{"compound": "SrPtAl2", "space_group": "R-3m, rhombohedral", "system": "(10-10) face, film thickness 9.9 Å", "method": "LDA", "remark": "doubtful: it includes the strain energy of another functional's geometry", "γ_surf [J m⁻²]": 1.39}
{"compound": "Ni4Au2Si7", "space_group": "C2/m", "system": "(001) surface, 22.4 Å film", "method": "GGA-PBEsol", "γ_surf [J m⁻²]": 2.04}
{"compound": "CoCu2Al4", "space_group": "C2/m, monoclinic", "system": "(001) face, film thickness 8.0 Å", "method": "LDA", "remark": "doubtful: it includes the strain energy of another functional's geometry", "γ_surf [J m⁻²]": 1.16}
{"compound": "Ta3W4Mo", "space_group": "P4/mmm, tetragonal", "system": "(110) face, film thickness 6.8 Å", "method": "GGA-PBEsol", "γ_surf [J m⁻²]": 3.36}
{"compound": "TiV5", "space_group": "Cmmm, orthorhombic", "system": "(100) face, film thickness 8.6 Å", "method": "MACE-MPA-0 (machine-learned potential)", "γ_surf [J m⁻²]": 2.21}
{"compound": "Zr2TiZn3", "space_group": "P4/mmm, tetragonal", "system": "(101) face, film thickness 9.2 Å", "method": "vdW-DF3-opt1", "remark": "doubtful: it includes the strain energy of another functional's geometry", "γ_surf [J m⁻²]": 2.14}
{"compound": "Al4N3P", "space_group": "P3m1, trigonal", "system": "(11-20) face, film thickness 8.2 Å", "method": "optB88-vdW", "remark": "doubtful: it includes the strain energy of another functional's geometry", "γ_surf [J m⁻²]": 1.07}
{"compound": "NdIrP", "space_group": "I41md, tetragonal", "system": "(110) face, film thickness 4.3 Å", "method": "PBEsol+SOC", "γ_surf [J m⁻²]": 1.31}